DFT results

crystal & system & theory & remark & log10(reaction probability per collision from the gas) at 300 °C, site blocking by the layer ignored \\
\hline
dissociation of adsorbed HCOOH into HCOO* and H* on Ru(0001) bearing 1.3 2,3-dimethyl-1,3-butadiene per nm² & 1.59 nm² cell, dmbd: 2,3-dimethylbutadiene & harmonic transition-state theory on optB88-vdW//rev-vdW-DF2 & the same calculation in rev-vdW-DF2 missed its lab check on clean surfaces' barriers; any barrier to entering the layer is left out & 0.0 \\